DFT results

Pb2HgSeS2 [C2/c] | hybrid DFT (HSE06) | calculated E_gap: 1.3 eV
InAl2N3 [P3m1], +3% uniaxial strain along [0001], other dimensions held | TASK | calculated E_gap: 1.8 eV
CoNiCuAl3 [P3m1], -1.6% biaxial strain in the (11-20) plane | DFT-PBEsol | calculated E_gap: 0.0 eV
HfSSe [P3m1] | HSE06+D3(BJ) | calculated E_gap: 0.9 eV
Ag2CdSnSe4 [I-42m] | DFT (LDA) | calculated E_gap: 0.0 eV
BaHCl [P4/nmm] | r2SCAN+rVV10 | calculated E_gap: 3.7 eV
TiPt5P [P4/mmm], +0.75% shear strain between [110] and [001] | DFT (r2SCAN) | calculated E_gap: 0.0 eV
BiAlO3 [P4mm], at 20 GPa | DFT (r2SCAN) | calculated E_gap: 2.4 eV